Simulation summary

Tiᵢ migration in monoclinic HZO in Pc (an ordered alloy, path: the lowest for long-range travel along one line, charge +2) was studied in HSE (remark: depends on the cell's size; a change of spin could lower the barrier; a rival form or path lies close; the supercell may bias an open shell's anisotropy; not checked against measurements), where its lowest principal component of the activation elastic dipole tensor, transition state minus the orientation average of the ground state (positive if the crystal expands) equals -11.8 eV, its intermediate principal value of the saddle-point elastic dipole tensor relative to the orientation-averaged ground state (positive = expansive) equals 1.1 eV and its largest eigenvalue of ΔP_ij = P_ij(saddle) − ⟨P_ij(ground state)⟩ averaged over orientations (positive for lattice expansion) equals 23.4 eV. the dissociation of adsorbed CH₃N(CH₂)CH₃ into adsorbed CH₃N(CH)CH₃ and H on the Al/Co-terminated CoAl(110) surface was studied in r2SCAN+rVV10//rev-vdW-DF2 (remark: not checked against measurements; the slab's lower magnetic state isn't used), where its reaction energy for separately adsorbed reactants and products equals -0.28 eV. One H2O molecule in a-SiO₂ after densification was studied in PBE0-D3(BJ) on r2SCAN+rVV10 geometries (remark: not checked against measurements; the glass is a bond-switching model), where its ΔE_sol (free gas → lowest-energy site, negative if exothermic, median over 5 cells) equals -0.49 eV. The reaction SiCl2(g) → SiCl2* (addition to dangling bonds; the Si atom bridges the two sites) at two neighbouring rebonded atoms at a step's foot (bare Si and bare Si) on adsorbate-free Si(001)-2×1 with SB steps in the rebonded configuration (periodic surface cell, 4.73 nm²) was studied in r2SCAN+rVV10 (remark: a structure isn't fully relaxed; the steps were kept buckled, though a level form with spins is lower in some methods), where its product Si-Si bond distance (shorter of the two bonds formed) equals 2.40 angstrom and its maximum length of the two newly formed Si-Si bonds in the product state equals 2.41 angstrom. V_O in alpha-alumina (q = +2) was studied in r²SCAN, where its average partial charge from Bader analysis of 4 aluminum atoms 2.2 Å away from the defect center equals 2.48 e, its average partial charge from Bader analysis of 2 oxygen atoms 2.4 Å away from the defect center equals -1.68 e, its average partial charge from Bader analysis of 4 oxygen atoms 2.6 Å away from the defect center equals -1.67 e, its average partial charge from Bader analysis of 2 oxygen atoms 2.7 Å away from the defect center equals -1.67 e, its average partial charge from Bader analysis of 3 oxygen atoms 2.8 Å away from the defect center equals -1.67 e and its q_Bader(O) for one atom 2.9 Å from the defect center equals -1.67 e. Within PBEsol on HSE06 geometries, a regular Si-Si bond with added F (charge +1; 1.2 Å into the Si from the interface; nearest its centre are F at 0.3 Å, Si at 1.8 Å and Si at 2.0 Å) in a stack of nitrided SiO₂ film on the Si(001) substrate (remark: atoms' shifts narrowly missed their lab check; one small model of the interface) is found to have an initial-state Si 2p binding energy shift due to the defect, for a single atom 4.0 Å from the defect centre of 0.27 eV, an initial-state O 1s binding energy shift due to the defect, for a single atom 4.3 Å from the defect centre of 0.45 eV, an initial-state ΔBE(Si 2p) due to the defect (avg. of 2 atoms, 5.0 Å from defect center) of 0.27 eV and an initial-state Si 2p binding energy shift due to the defect, for a single atom 5.4 Å from the defect centre of 0.97 eV. Within rev-vdW-DF2//r2SCAN+rVV10, the removal of one surface atom as H2O(g) on surface of amorphous HfO₂, initially clean, with HCl adsorbed at an areal density of 7.5 nm⁻² (1.20 nm^2 surface supercell) (remark: not checked against measurements; a rebuilt layer, which a real surface needn't reach; an upper bound; one patch of a glass that a learned potential made) is found to have a ΔE_rem (minimum over sites found, any ligands supplied by the surface) of 0.48 eV. Within rev-vdW-DF2, dissociation of surface-bound cyclo[CH₂CH₂CH₂CH₂CH] into cyclo[CH₂CH₂CH₂CHCH]* and H* on Al₃Ta(110) terminated by Al (remark: not checked against measurements) is found to have a reaction energy for separately adsorbed reactants and products of 0.71 eV. The reaction [C4H9S]* + WF6 → F* + [C4H9S]WF5 at a full inhibitor layer of butanethiol (bound by BuSH → C4H9S* + ½ H2; 5.6 per nm²) on clean TiN(100) (simulation cell cross-section 1.78 nm²) was studied in optB88-vdW//r2SCAN+rVV10 (remark: not checked against measurements; from a constrained structure, not a true saddle; its electronic state is in doubt; the constraint may raise the top; the reference layer relaxed to a lower form; the top may be a constrained point on the way into the layer), where its E_a from the adsorbed state equals 1.78 eV. An O atom (bonded to 1 In and 2 Ga; 2.90 Å from the defect) at an O vacancy (charge 0; the missing O was bonded to 1 In and 2 Ga; nearest metals In at 1.7 Å, Ga at 1.8 Å, Ga at 2.5 Å, Ga at 3.3 Å and In at 3.4 Å) in amorphous In-Ga mixed oxide with a molar In-to-Ga ratio of 2:1 was studied in LAK on r2SCAN geometries (remark: such values missed their lab check; a learned potential made the glass; includes a lasting rearrangement of the glass), where its ¹⁷O C_Q equals 4.92 MHz. Within HSE06 on r2SCAN+rVV10 geometries, Al-doped tetragonal (P42/nmc) Hf₀.₅Zr₀.₅O₂ with Al on 12.5% of cation sites and compensating vacancies on 3.12% of O sites (+2% biaxial strain relative to the polar phase's (111) plane, lowest-energy orientation for this phase, one Hf₁₄Zr₁₄Al₄O₆₂ SQS cell) (remark: not checked against measurements; the tetragonal cell is distorted, and is tetragonal only on average) is found to have a calculated bandgap (counting any defect levels) of 5.48 eV. Within rev-vdW-DF2 on r2SCAN+rVV10 geometries, single Ru atom on freestanding pristine monolayer 1T-PtSe₂ (remark: the same calculation in r2SCAN+rVV10 missed its lab check; may not be converged) is found to have an E_bind at the most favourable binding site, free-atom reference, positive when bound of 4.54 eV and a saddle-point energy for passing through, measured from the free-atom limit of -3.12 eV. Within PBE0-D3(BJ), the gas-phase reaction TiF → Ti + F (remark: a ground state's spin is unsure) is found to have an enthalpy of bond dissociation at 298 K of 589.2 kJ mol⁻¹ and a reaction entropy at 298 K and 1 bar of 100 J/(mol K). gaseous ClO⁺ (triplet, cation of: chlorine monoxide) was studied in PBE0-D3(BJ)//ωB97X-D3(BJ) (remark: the singlet is spin-contaminated, so the true gap is probably about twice this), where its singlet energy relative to the triplet (without ZPE) equals 0.39 eV. Within RPBE//rev-vdW-DF2, the reaction Ir(C2H4)(Cp)* → Ir(C2H4)* + (Cp)* on Ir(211) (remark: this method puts whole depositions too far uphill) is found to have a reaction energy for separately adsorbed reactants and products of -1.29 eV. Within rev-vdW-DF2 on r2SCAN+rVV10 geometries, single Y atom on free-standing monolayer 1H-WS₂ with a V_WS3 vacancy complex (one W and three neighbouring S, cut from the upper face) (remark: not checked against measurements; leaving the opening costs more) is found to have an energy barrier for penetration through the sheet from above, measured from the landing site of 0.73 eV, a through-sheet diffusion barrier from below, starting at the landing site of 0.31 eV and a trans-sheet penetration energy barrier measured from the deepest adsorption or binding site of 0.91 eV. one I atom replacing one Si atom 2.5 Å under the Si-terminated (112) face of MoSi₂ in its tetragonal form was studied in RPBE on rescaled rev-vdW-DF2 geometries (remark: the same calculation in rev-vdW-DF2 missed its lab check on pure metals; metastable, as a structure with a displaced host atom lies lower), where its I_Si defect formation energy with chemical potentials fixed by gas-phase HI minus ½ H₂ for I and the elemental solid for Si equals 4.44 eV and its segregation energy ΔE_seg referenced to a like site 4.4 Å beneath the surface (negative values favour this site) equals 0.06 eV. Within RPBE, an As dangling bond (backed by one As, one Ga and one In) near the interface of Al2O3 on As-terminated In0.5Ga0.5As(001) (1.4 Å into the In0.5Ga0.5As from interface 2, the lower As-terminated (001) face of In0.5Ga0.5As against Al2O3, total charge 0, reaction: among the atoms of As• + HCl, a step that breaks As-H and forms As-H) (remark: one path at one site in one model; a more direct path may be much lower; not checked against measurements) is found to have an E_TS relative to neutral DB + HCl(g) of 1.45 eV. An H atom (of a hydroxyl; nearest O at 1.009 and 1.59 Å; its O has Ga at 1.95 Å (which has 5 O), Zn at 2.03 Å (5 O), In at 2.26 Å (5 O)) at an O vacancy holding two H (charge +2; as one H on metal and a hydroxyl; the missing O was bonded to 2 In, 1 Ga and 1 Zn; nearest metals Ga at 2.0 Å, In at 2.2 Å, Zn at 2.5 Å, In at 2.5 Å and Zn at 3.2 Å) in am-InGaZnO₄ was studied in r²SCAN (remark: such values missed their lab check, which had only other elements; a learned potential made the glass), where its ²H C_Q equals 0.171 MHz and its quadrupolar asymmetry parameter η_Q equals 0.02. The reaction Ru(EtCp)(NC4H4) → Ru(EtCp)* + NC4H4* (Ru(EtCp)(NC4H4) = (ethylcyclopentadienyl)(pyrrolyl)ruthenium) at a full inhibitor layer of acetylacetone (enol) (bound by Hacac → C5H7O2* + ½ H2; 2.5 per nm²), less one molecule per cell, on bare Ru(0001) slab (supercell area 1.57 nm², p_gas = 10 Pa) was studied in transition-state theory on optB88-vdW//r2SCAN+rVV10 (remark: not checked against measurements; the inhibitors move aside, over an unknown barrier; with estimated vibrations), where its Arrhenius E_a of the reaction from the adsorbed state at 250 °C equals 0.19 eV, its base-10 logarithm of the unimolecular rate constant from the adsorbed state in s⁻¹ at 250 °C equals 11.3, its log10 of the back-reaction rate constant in s⁻¹ at 250 °C equals 7.8 and its log10(r_fwd / s⁻¹) per site at 250 °C, reverse reaction neglected equals 4.2. Within r²SCAN, an Mg atom inserted into amorphous TiN (initially placed in the largest voids and relaxed, averaged over sites) (remark: this method missed its lab check; a learned potential made the glass; single hops understate the barrier to diffusion) is found to have a smallest single-jump activation barrier of 1.80 eV and a solution energy at the transition state of the lowest-barrier hop (bulk Mg reference) of 1.94 eV. (dimethylamino)trimethylsilane adsorbed on bare Cu(110) slab (simulation cell cross-section 1.08 nm²) was studied in RPBE//r2SCAN+rVV10 (remark: not checked against measurements), where its adsorption energy of the intact molecule, negative when bound equals 0.55 eV. Within r2SCAN+rVV10//rev-vdW-DF2, the dissociation of adsorbed NH₃ into adsorbed NH₂ and H on N(CH₃)₂-precovered Mo(110) (4.5 N(CH₃)₂ per nm²) (cell cross-section 1.12 nm^2) (remark: not checked against measurements; the layer rearranges into a higher form than its reference, and a lower one may exist) is found to have a reaction energy for separately adsorbed reactants and products of -1.17 eV. Within PBE0-D3(BJ)//ωB97X-D3(BJ), gas-phase negative ion formation via e⁻ + GeH₂FCl → GeH₂Cl + F⁻ (remark: not checked against measurements) is found to have a thermodynamic threshold (T = 0 K) of 1.99 eV.